{"compound": "Hf6CoBi2", "space_group": "P-62m", "system": "(10-10) surface", "method": "r2SCAN", "remark": "on (10−10), next to Hf", "energy barrier for dissociating gaseous CH₄ on the surface (r²SCAN) [eV]": 0.189, "energy of dissociatively adsorbed CH₄ with adjacent fragments, using the r²SCAN functional [eV]": -1.22, "ETS for CH₄ dissociation in r2SCAN [eV]": 0.19}
{"compound": "(103) tetragonal MnFe₂Ga₃ surface", "space_group": "P4/mmm", "method": "r2SCAN", "remark": "on (103), next to Mn", "energy barrier for dissociating gaseous CH₄ on the surface (r²SCAN) [eV]": 1.144, "ETS for CH₄ dissociation in r2SCAN [eV]": 1.14, "energy of dissociatively adsorbed CH₄ with adjacent fragments, using the r²SCAN functional [eV]": 0.29}
{"compound": "(11-21) hexagonal PrHgTl surface", "space_group": "P-62m", "method": "r2SCAN", "remark": "on the PrTl side of (11−21), next to Pr", "energy barrier for dissociating gaseous CH₄ on the surface (r²SCAN) [eV]": 1.017, "ΔE‡_diss(CH₄*, r²SCAN) [eV]": 1.24, "ETS for CH₄ dissociation in r2SCAN [eV]": 1.02, "energy of dissociatively adsorbed CH₄ with adjacent fragments, using the r²SCAN functional [eV]": 0.17}
{"compound": "(112) eta′-Cu₆Sn₅ surface", "method": "r2SCAN", "remark": "on (112), next to Cu", "energy barrier for dissociating gaseous CH₄ on the surface (r²SCAN) [eV]": 1.755, "ETS for CH₄ dissociation in r2SCAN [eV]": 1.75}
{"compound": "(100) orthorhombic ZrMnAl surface", "space_group": "Amm2", "method": "r2SCAN", "remark": "on the MnAl2 side of (100), next to Mn", "energy barrier for dissociating gaseous CH₄ on the surface (r²SCAN) [eV]": 1.148, "ETS for CH₄ dissociation in r2SCAN [eV]": 1.15}
{"compound": "(010) orthorhombic LiLa₃Ge₃ surface", "space_group": "Cmcm", "method": "r2SCAN", "remark": "on (010), C next to La and Li, H to Ge and La", "energy barrier for dissociating gaseous CH₄ on the surface (r²SCAN) [eV]": 0.91, "ΔE‡_diss(CH₄*, r²SCAN) [eV]": 1.10, "ETS for CH₄ dissociation in r2SCAN [eV]": 0.91, "energy of dissociatively adsorbed CH₄ with adjacent fragments, using the r²SCAN functional [eV]": 0.14}
{"compound": "(100) tetragonal Zr₂CoCuSn₂ surface", "space_group": "I-42d", "method": "r2SCAN", "remark": "on (100), with the saddle 0.07 eV below the gas", "energy barrier for dissociating gaseous CH₄ on the surface (r²SCAN) [eV]": 0.00}
{"compound": "CaTi2N3", "space_group": "P-3m1", "system": "(10-12) surface", "method": "r2SCAN", "remark": "on (10−12), C next to Ca, H to Ca and N", "energy barrier for dissociating gaseous CH₄ on the surface (r²SCAN) [eV]": 0.646, "ΔE‡_diss(CH₄*, r²SCAN) [eV]": 0.80, "ETS for CH₄ dissociation in r2SCAN [eV]": 0.65}
{"compound": "(001) tetragonal ordered HgTe₀.₇₅Se₀.₂₅ surface", "space_group": "I-42m", "method": "r2SCAN", "remark": "on the second side of (001), C next to Hg, H to Hg and Se", "energy barrier for dissociating gaseous CH₄ on the surface (r²SCAN) [eV]": 2.53, "ΔE‡_diss(CH₄*, r²SCAN) [eV]": 2.60, "ETS for CH₄ dissociation in r2SCAN [eV]": 2.53}
{"compound": "(001) orthorhombic Y₃Zn₃Al₂ surface", "space_group": "Cmcm", "method": "r2SCAN", "remark": "on the YZn side of (001), next to Y", "energy barrier for dissociating gaseous CH₄ on the surface (r²SCAN) [eV]": 0.63, "ΔE‡_diss(CH₄*, r²SCAN) [eV]": 0.86, "ETS for CH₄ dissociation in r2SCAN [eV]": 0.63, "energy of dissociatively adsorbed CH₄ with adjacent fragments, using the r²SCAN functional [eV]": -0.96}
{"compound": "(102) tetragonal ordered CuIn₀.₅Ga₀.₅S₂ surface", "space_group": "I-42m", "method": "r2SCAN", "remark": "on (102), C next to Ga, H to S", "energy barrier for dissociating gaseous CH₄ on the surface (r²SCAN) [eV]": 1.464, "ΔE‡_diss(CH₄*, r²SCAN) [eV]": 1.60, "ETS for CH₄ dissociation in r2SCAN [eV]": 1.46, "energy of dissociatively adsorbed CH₄ with adjacent fragments, using the r²SCAN functional [eV]": 0.18}
{"compound": "(111) full-Heusler LiRhGa₂ surface", "method": "r2SCAN", "remark": "on (111), C nearest to Ga, H to Ga, Li and Rh", "energy barrier for dissociating gaseous CH₄ on the surface (r²SCAN) [eV]": 1.67, "ΔE‡_diss(CH₄*, r²SCAN) [eV]": 1.79, "ETS for CH₄ dissociation in r2SCAN [eV]": 1.67}
{"compound": "(0001) hexagonal CaIn₂P₂ surface", "space_group": "P6₃/mmc", "method": "r2SCAN", "remark": "on (0001), next to In", "energy barrier for dissociating gaseous CH₄ on the surface (r²SCAN) [eV]": 1.32, "ΔE‡_diss(CH₄*, r²SCAN) [eV]": 1.45, "ETS for CH₄ dissociation in r2SCAN [eV]": 1.32, "energy of dissociatively adsorbed CH₄ with adjacent fragments, using the r²SCAN functional [eV]": -0.44}
{"compound": "(0001) rhombohedral Y₄As₃ surface", "space_group": "R-3m", "method": "r2SCAN", "remark": "on (0001), next to Y", "energy barrier for dissociating gaseous CH₄ on the surface (r²SCAN) [eV]": 0.839, "energy of dissociatively adsorbed CH₄ with adjacent fragments, using the r²SCAN functional [eV]": -1.45, "ETS for CH₄ dissociation in r2SCAN [eV]": 0.84}
{"compound": "(131) orthorhombic Mn₃Al₂Ge surface", "space_group": "Cmmm", "method": "r2SCAN", "remark": "on (131), next to Mn", "energy barrier for dissociating gaseous CH₄ on the surface (r²SCAN) [eV]": 1.175, "ETS for CH₄ dissociation in r2SCAN [eV]": 1.18}
{"compound": "(113) tetragonal MnNi₂ surface", "space_group": "P4/mmm", "method": "r2SCAN", "remark": "on (113), C next to Mn, H to Mn and Ni", "energy barrier for dissociating gaseous CH₄ on the surface (r²SCAN) [eV]": 0.99, "ΔE‡_diss(CH₄*, r²SCAN) [eV]": 1.06, "ETS for CH₄ dissociation in r2SCAN [eV]": 0.99}
{"compound": "(10-10) MAX-phase Hf₂GeC surface", "method": "r2SCAN", "remark": "on (10−10), C next to Hf, H to C and Hf", "energy barrier for dissociating gaseous CH₄ on the surface (r²SCAN) [eV]": 1.077, "ETS for CH₄ dissociation in r2SCAN [eV]": 1.08}
{"compound": "MgZn3O4", "space_group": "Pmn21", "system": "(210) surface", "method": "r2SCAN", "remark": "on (210), C next to Mg, H to O", "energy barrier for dissociating gaseous CH₄ on the surface (r²SCAN) [eV]": 0.58, "ΔE‡_diss(CH₄*, r²SCAN) [eV]": 0.89, "ETS for CH₄ dissociation in r2SCAN [eV]": 0.58, "energy of dissociatively adsorbed CH₄ with adjacent fragments, using the r²SCAN functional [eV]": 0.39}
{"compound": "wurtzite-stannite Cu2CdGeS4", "space_group": "Pmn21", "system": "(210) surface", "method": "r2SCAN", "remark": "on (210), C next to Ge, H to Ge and S", "energy barrier for dissociating gaseous CH₄ on the surface (r²SCAN) [eV]": 1.688, "ΔE‡_diss(CH₄*, r²SCAN) [eV]": 1.86, "ETS for CH₄ dissociation in r2SCAN [eV]": 1.69}
{"compound": "(10-14) rhombohedral La₂ZnNiO₆ surface", "space_group": "R-3", "method": "r2SCAN", "remark": "on (10−14), C next to Ni, H to Ni and O", "energy barrier for dissociating gaseous CH₄ on the surface (r²SCAN) [eV]": 0.60, "ΔE‡_diss(CH₄*, r²SCAN) [eV]": 0.75, "ETS for CH₄ dissociation in r2SCAN [eV]": 0.60}
{"compound": "Nb3O", "space_group": "R-3c", "system": "(0001) surface", "method": "r2SCAN", "remark": "on (0001), next to Nb", "energy barrier for dissociating gaseous CH₄ on the surface (r²SCAN) [eV]": 0.237, "ETS for CH₄ dissociation in r2SCAN [eV]": 0.24, "energy of dissociatively adsorbed CH₄ with adjacent fragments, using the r²SCAN functional [eV]": -1.43}
{"compound": "Zr2AlC MAX phase", "space_group": "P63/mmc", "system": "(0001) surface", "method": "r2SCAN", "remark": "on the Zr side of (0001), next to Zr", "energy barrier for dissociating gaseous CH₄ on the surface (r²SCAN) [eV]": 0.171, "energy of dissociatively adsorbed CH₄ with adjacent fragments, using the r²SCAN functional [eV]": -2.44, "ETS for CH₄ dissociation in r2SCAN [eV]": 0.17}
{"compound": "(010) monoclinic Cu₂HgSnTe₃S surface", "space_group": "Cm", "method": "r2SCAN", "remark": "on the CuTe2 side of (010), C next to Cu, H to Cu and Te", "energy barrier for dissociating gaseous CH₄ on the surface (r²SCAN) [eV]": 2.03, "ΔE‡_diss(CH₄*, r²SCAN) [eV]": 2.11, "ETS for CH₄ dissociation in r2SCAN [eV]": 2.03, "energy of dissociatively adsorbed CH₄ with adjacent fragments, using the r²SCAN functional [eV]": 1.81}
{"compound": "(100) cubic La₃PtCl₃ surface", "space_group": "I4₁32", "method": "r2SCAN", "remark": "on (100), C next to La, H to La and Pt", "energy barrier for dissociating gaseous CH₄ on the surface (r²SCAN) [eV]": 0.616, "ΔE‡_diss(CH₄*, r²SCAN) [eV]": 0.83, "ETS for CH₄ dissociation in r2SCAN [eV]": 0.62, "energy of dissociatively adsorbed CH₄ with adjacent fragments, using the r²SCAN functional [eV]": -0.76}